First-principles data

TiRu4Ga3 [I4/mmm, #139] by r2SCAN meta-GGA (remark: metallic, and in good metals electrons carry most of the heat) → Pugh's ductility index (B/G) 2.13, speed of longitudinal sound waves 6.10 km/s, transverse sound velocity 3.28 km/s, average speed of sound 3.66 km/s, Debye temperature TD 455 K, minimum phonon thermal conductivity 1.2 W/mK
TaRuIrGa [I-4m2, #119] by r2SCAN meta-GGA (remark: metallic, and in good metals electrons carry most of the heat) → Pugh's ductility index (B/G) 2.40, speed of longitudinal sound waves 5.22 km/s, transverse sound velocity 2.70 km/s, average speed of sound 3.02 km/s, Debye temperature TD 366 K, minimum phonon thermal conductivity 0.98 W/mK
HfZr2NiIr2Ga3 [Amm2, #38] by r2SCAN meta-GGA (remark: metallic, and in good metals electrons carry most of the heat) → Pugh's ductility index (B/G) 2.47, speed of longitudinal sound waves 4.82 km/s, transverse sound velocity 2.47 km/s, average speed of sound 2.77 km/s, Debye temperature TD 324 K, minimum phonon thermal conductivity 0.84 W/mK
CaLaRh2In4 [Amm2, #38] by r2SCAN meta-GGA (remark: metallic, and in good metals electrons carry most of the heat) → Pugh's ductility index (B/G) 2.66, speed of longitudinal sound waves 3.89 km/s, transverse sound velocity 1.95 km/s, average speed of sound 2.18 km/s, Debye temperature TD 230 K, minimum phonon thermal conductivity 0.54 W/mK
La5Pb3Se [P63/mcm, #193] by r2SCAN meta-GGA (remark: metallic, and in good metals electrons carry most of the heat) → Pugh's ductility index (B/G) 1.73, speed of longitudinal sound waves 3.48 km/s, transverse sound velocity 1.99 km/s, average speed of sound 2.21 km/s, Debye temperature TD 205 K, minimum phonon thermal conductivity 0.40 W/mK
MgMn5O7F [R3m] by r2SCAN+U → Pugh's ductility index (B/G) 2.85, speed of longitudinal sound waves 6.89 km/s, transverse sound velocity 3.37 km/s, average speed of sound 3.79 km/s, Debye temperature TD 500 K, minimum phonon thermal conductivity 1.5 W/mK
BaPd2InSi [P4/nmm, #129] by r2SCAN meta-GGA (remark: metallic, and in good metals electrons carry most of the heat) → Pugh's ductility index (B/G) 4.21, speed of longitudinal sound waves 3.78 km/s, transverse sound velocity 1.61 km/s, average speed of sound 1.82 km/s, Debye temperature TD 193 K, minimum phonon thermal conductivity 0.50 W/mK
K2Hg2(SO3)Cl4 [P21/m, #11] by r2SCAN meta-GGA → Pugh's ductility index (B/G) 2.81, speed of longitudinal sound waves 2.78 km/s, transverse sound velocity 1.37 km/s, average speed of sound 1.54 km/s, Debye temperature TD 161 K, minimum phonon thermal conductivity 0.38 W/mK